Simulation summary

Compound	Case	Functional	Remark	Harmonic wavenumber (intensity-weighted mean) [cm-1]
α-cristobalite SiO$_2$(101) slab bearing 4.9 single silanols (≡Si-OH) per square nanometer of surface	band of the bend of CH bonded to two C and Hf (mixed with the C-C stretch of CH bonded to two C and Hf; the 4th highest in wavenumber of 6 such; 4 modes per cell) at the reacting site after the step O-H* + HfCp2Me2 → O-Hf(C5H5)2Me* + CH4, 1.6 nm² cell	GGA-PBEsol	such values missed their lab check in r2SCAN+rVV10; the product may have lower forms	1006